First-principles data

## Y$_4$C$_7$ (P2$_1$/c, no. 14)
r²SCAN results
remark: without LO-TO splitting
highest Γ-point phonon frequency: 1799 1/cm

## niobium tetrabromide (C2/m, no. 12), holes
HSE06 with spin–orbit coupling results
remark: The holes are so heavy that they may hop rather than move in bands, which the calculation assumes
thermoelectric power (TEP) at 600 K with doping of 1e+18 per cubic centimetre: 779 μV/K
thermoelectric power (TEP) at 600 K with doping of 1e+19 per cubic centimetre: 581 μV/K
thermoelectric power (TEP) at 600 K with doping of 1e+20 per cubic centimetre: 382 μV/K
thermoelectric power (TEP) at 600 K with doping of 1e+21 per cubic centimetre: 177 μV/K

## Ca$_4$RhO$_6$ (R$\bar{3}$c, no. 167)
PBEsol+U results
highest infrared-active longitudinal optical mode frequency: 598 1/cm

## ordered ZnSn$_{0.5}$Si$_{0.5}$P$_2$ (I$\bar{4}$, no. 82)
r²SCAN results
highest infrared-active longitudinal optical mode frequency: 475 1/cm